Simulation summary

[HSE06+D3] Hf2 Se4 Te2 Zr1 [Cm, no. 8], sheet, 2 monolayers: cleavage energy = 0.26 J/m²
[r²SCAN] magnesium gallium aluminum oxide (MgGaAlO4) [C2/m, no. 12], neutral Va_O (next to 1 Al, 1 Ga and 2 Mg), calculated in a cell of 42 atoms: mean outward shift of the defect site's first shell of neighbours = -0.061 Å, largest shift of a host atom = 0.507 Å